DFT results

H1 Hf1 N1(110) surface (F-43m), thickness t = 8.7 Å / sX-LDA / ionisation energy: 5.1 eV
stannite Cu2HgGeS4 (I-42m), Se substituting for Ge, 1 in 5 / DFT-r2SCAN / cell length a: 5.488 Å / lattice parameter c: 10.70 Å / avg. dopant–NN distance (4 neighbors): 2.478 Å / relative variation of the volume per atom: 1.219 %
Cu1 Ti4 Zn1, (110) surface slab, thickness of about 10 Å, with substitution of the outermost Cu by Au / DFT-PBEsol (remark: doubtful: the cells may be in different spin or electronic states, so their differences needn't come from the stated change) / workfunction: 4.1 eV
Cu4 Pt1(001) surface (I4/m), thickness t = 3.7 Å / r2SCAN+SOC / average DOS within approximately ±0.2 eV of the Fermi level: 0.339 states/eV per atom
ordered InGa₀.₅Al₀.₅S₃(110) surface (C2/c), thickness t = 8.3 Å / DFT-HSE06 / calculated electronic band gap: 2.8 eV
Na1 P2 S6 Sc1 (Fdd2), zirconium at the scandium position (Zr_Sc), 1 of 4 replaced / DFT-PBEsol / M_tot per cell: 1 Bohr magnetons / maximum local spin moment: 0.402 Bohr magnetons
Ti2Sn (P63/mmc) / DFT-HSE06 / average DOS within approximately ±0.4 eV of the Fermi level: 0.441 states/eV per atom
CuC₄N₂H₄Cl₂ (C2/m), atomically thin sheet, number of layers: 1 / r2SCAN+D3(BJ) / net magnetization: 0.1 μB/atom